fluorinated α-Al2O3 (0001) surface with an F coverage of 10.2 nm⁻², ligand transfer F* + SiCl2(CH3)2 → Cl* + SiFCl(CH3)2, which hands Cl to a top Al atom (originally bonded to 2 O and 2 F), 1.37 nm² cell; r2SCAN+rVV10 (remark: not checked against measurements; the starting site has a lower form); initial-state adsorption energy E_ads (negative values indicate binding) -0.68 eV; ΔEr from isolated reactants to desorbed products -0.27 eV; ΔE_rxn (separated reactants → adsorbed products, before desorption) -0.74 eV; desorption energy of the volatile product 0.47 eV
alpha-quartz silica (P3221, no. 154), pair made of a vacancy on the O sublattice and Zr substituting for Si (V_O–Zr_Si), charge +1, spin 1/2, about C1 symmetry, nucleus: O with 2 Si at 1.61 Å, 3.77 Å from the atom with the most spin; PBEsol on HSE06 geometries (remark: this charge is never the stable one); ¹⁷O isotropic hyperfine coupling constant -2.64 MHz; oxygen-17 anisotropic hyperfine constant b, defined by A∥ = a + 2b -0.62 MHz; CQ(¹⁷O) -4.91 MHz; N↑ − N↓ in the atom's Voronoi cell 0.005 electrons
a-In-Zn-O (cation ratio In:Zn = 1:1), Zn atom (bonded to 4 O at 1.95 to 2.05 Å), defect-free, quenched sample 2; r2SCAN with semicore states (remark: such values missed their lab check; a learned potential made the glass); ⁶⁷Zn quadrupolar coupling constant C_Q 28.3 MHz
amorphous Si3N4 film surface with NH2 and NH site densities of 4.3 and 4.3 nm⁻², respectively, reaction Mo(CO)6 → MoC6O6(NH2)* (in which the surface's Si-N bond parts, with what it took from the surface in brackets) at a full inhibitor layer of butanoic acid (bound by nPrCOOH + NH2* → C4H7O2* + NH3; 4.3 per nm²), 1.16 nm² cell; r2SCAN+rVV10 (remark: not checked against measurements; its edge-sharing tetrahedra may be unusually reactive; one patch of a glass that a learned potential made; the slab has a lower form); reaction energy from the separated reactants to the adsorbed products 0.58 eV
ferroelectric orthorhombic (Pca2_1) Hf0.25Zr0.75O2 with 1.56% uncompensated oxygen vacancies (per O site), stress-free, one quasi-random Zr24Hf8O63 cell, lowest unconstrained path found for polarization reversal in 32 formula units; PBEsol (remark: not checked against measurements; a path that begins at a vacancy wasn't tried); energy barrier for polarization reversal 48.0 meV per formula unit
cubic diamond (carbon), Hg substitutional (Hg_C), net spin 1 μB at charge -1 and 0 μB at charge -2; HSE06; (−/2−) thermodynamic transition level above the valence band edge 3.76 eV; (−/2−) thermodynamic transition level below the conduction band edge 1.54 eV
B20 ruthenium monosilicide, H in an interstitial position (H_i); HSE06 (remark: this method missed its lab check); most positive thermodynamically stable charge state 1 e; lowest stable net charge 0.00 e
rhodium (211) surface with adsorbed OH, 1.07 nm² cell; rev-vdW-DF2 (remark: at best metastable in rev-vdW-DF2); WF at 9.4 per nm² 5.17 eV; average Bader charge per adsorbate at a coverage of 9.4 nm⁻² -0.41 e
gaseous Ti(NMe2)4(PH3); PBE0-D3(BJ); dipole moment 0.22 D; E_HOMO -5.76 eV; computed energy difference between the LUMO and the HOMO 5.33 eV; E_ZPVE 923.1 kJ/mol; standard-state entropy at 298 K 694 J/(mol K); harmonic frequency of the strongest IR band 2966 cm^-1
gaseous TaHCl4⁺, doublet, cation of: tetrachlorohydridotantalum; ωB97X-D3(BJ); zero-point vibrational energy 0.231 eV; lowest harmonic vibrational wavenumber 109 cm^-1; highest harmonic frequency 558 cm^-1
SbO(OH)2 → SbO(OH) + OH (gas phase); B2GP-PLYP-D3(BJ)//ωB97X-D3(BJ) (remark: not checked against measurements); D_0 1.67 eV
surface reaction CH3C(O)O* + O* ⟶ CH2C(O)O* + OH* on the Ru(10-11) slab; optB88-vdW//rev-vdW-DF2 (remark: the same calculation in rev-vdW-DF2 missed its lab check); E_act vs. separately adsorbed reactants 1.48 eV
atomic H adsorbed on AlN(10-10), with one F on each top Al and one H on each top N, coverage 1.08 per nm²; r2SCAN+rVV10; net atoms-in-molecules (Bader) charge on the adsorbate 0.02 e; shift in the local vacuum level above the surface upon adsorption -0.05 eV; modulus of the adsorbate's Hirshfeld-projected spin magnetic moment 0.86 μB
4H-silicon carbide, pair made of O in an interstitial position and B substituting for C (O_i–B_C), 4H polytype, charge +1, Cs symmetry, atom: the defect's B, with 1 O and 2 Si as neighbours; r2SCAN; largest wavenumber from the one-atom partial Hessian (rest of the lattice frozen) 997 cm^-1; Einstein wavenumber along the intermediate principal axis (all other atoms fixed) 910 cm^-1; ν̃_E (softest axis, all other atoms fixed) 455 cm^-1
titanium nitride (TiN) (Fm-3m, no. 225), Ti-site V at the energy barrier top for 1/2[1-10] shear on (110); r2SCAN; μ(V) at the nearest site to the fault plane 1.19 μB; local magnetic moment on V in the bulk-like region away from the fault 1.53 μB
bare W(110), reaction HfCp2Me2 → Hf(C5H5)2Me* + Me* (HfCp2Me2 = bis(cyclopentadienyl)dimethylhafnium), 1.13 nm² cell; optB88-vdW//r2SCAN+rVV10 (remark: not checked against measurements); reaction energy from the separated reactants to the adsorbed products -2.39 eV
amorphous form of InGaZnO4, O atom (bonded to 1 Ga and 3 Zn; 3.72 Å from the defect) at interstitial H (charge -1; as a hydroxyl; nearest metals Zn at 2.6 Å, Ga at 2.7 Å, In at 2.7 Å, Zn at 2.8 Å and Ga at 2.8 Å); r2SCAN (remark: not checked against measurements; a learned potential made the glass; metals trap two of the electrons, and in HSE06 such forms are almost never as stable as charge +1; without the cell's charged background, about 0.2 eV higher per unit of positive charge; with the core hole its sign may differ); O 1s BE shift (initial state only) vs. mean O BE of the defect-free film 0.42 eV; initial-state chemical shift of the O 1s XPS binding energy from the same atom's defect-free value 0.23 eV
gas-phase dissociative electron attachment e⁻ + Cr(acac) → Cr + acac⁻, acac: acetylacetonato; ωB97M-V//ωB97X-D3(BJ) (remark: not checked against measurements); thermodynamic threshold (T = 0 K) 0.77 eV
isolated neutral Ne–Fe atom pair, lowest electronic state found, classical scattering by the repulsive part of the potential, by centre-of-mass energy; scalar-relativistic PBE0 (remark: not checked against measurements); momentum-transfer cross section at 100 eV 2.53 Å²; momentum-transfer cross section at 300 eV 1.38 Å²; momentum-transfer cross section at 1000 eV 0.660 Å²; momentum-transfer cross section at 3000 eV 0.302 Å²
isolated neutral Ti–V atom pair, lowest electronic state found, spin-unrestricted; scalar-relativistic r2SCAN; net number of unpaired spins at a separation of 1.1 Å 1; net number of unpaired spins at a separation of 1.2 Å 1; net number of unpaired spins at a separation of 1.3 Å 1; net number of unpaired spins at a separation of 1.5 Å 3; net number of unpaired spins at a separation of 1.6 Å 3; net number of unpaired spins at a separation of 1.8 Å 3
oxygen vacancy in amorphous indium–gallium oxide (In:Ga atomic ratio 2:1), 180-atom sample no. 2; DD-PBE0 + transition-state theory with r2SCAN prefactors (remark: a learned potential made the glass; not checked against measurements; the highest saddle's energy is only estimated); base-10 logarithm of the defect diffusivity in cm²/s at 100 °C in the +2 charge state -18.4; base-10 logarithm of the defect diffusivity in cm²/s at 200 °C in the +2 charge state -14.7; base-10 logarithm of the defect diffusivity in cm²/s at 300 °C in the +2 charge state -12.3; base-10 logarithm of the defect diffusivity in cm²/s at 400 °C in the +2 charge state -10.7
adsorbate-free Mo(110), O atom (in CO; bonded to C, and to 2 Mo of the surface) of the adsorbed product of the step Ru(dmbd)(CO)3 → Ru(dmbd)(CO)2* + CO* (dmbd = 2,3-dimethylbutadiene), coverage 0.89 per nm²; r2SCAN ΔSCF on r2SCAN+rVV10 geometries (remark: not checked against measurements; the product may have lower forms); O 1s binding energy plus the adsorbate-free surface's work function, minus the 1s binding energy of O bonded to C in gas-phase Ru(dmbd)(CO)3 -2.94 eV; initial-state part of the O 1s shift (relative to O bonded to C in gaseous Ru(dmbd)(CO)3, after adding the adsorbate-free surface's work function) 0.20 eV; final-state (screening) part of the O 1s shift (relative to O bonded to C in gaseous Ru(dmbd)(CO)3, after adding the adsorbate-free surface's work function) -3.14 eV
Mg-doped polar orthorhombic Hf0.5Zr0.5O2 (Pca2₁) with Mg on 3.12% of cation sites and charge-compensating vacancies on 1.56% of O sites, clamped to the polar phase's (001) plane at +2% biaxial strain, in its own lowest orientation, one quasi-random Zr16Hf15MgO63 cell; PBEsol (remark: not checked against measurements); energy above the polar Pca2_1 film -13.4 meV per formula unit
gas-phase reaction Si3H8 → Si2H6 + SiH2; ωB97M(2)//ωB97M-V (remark: the same calculation in ωB97M-V missed its lab check on main-group barriers; the saddle lies below the separated products); one-step enthalpy of activation, 298 K 176.1 kJ/mol